Calculated properties

| Crystal | Symmetry | Theory | Lowest zone-center optical phonon frequency (negative if imaginary) [cm-1] |
|---|---|---|---|
| PtNi5 | P-62m | EAM (force field) | 120.2 |
| SnPtS$_4$ | I4$_1$md | PBEsol | -128.7 |